Simulation summary

protonolysis reaction TaHCl$_{4}$(g) + H$_{2}$(g) → TaH$_{2}$Cl$_{3}$(g) + HCl(g) by ωB97X-D3(BJ) -> Ta-H distance (new bond, first product) 1.74 Å, Mayer bond order between the newly bonded Ta and H atoms in the first product 0.98, first product's Hirshfeld charge on tantalum 0.57 e, new H–Cl bond length in the second product 1.28 Å, Mayer bond order (MBO) of the newly formed H–Cl bond in the second product 0.99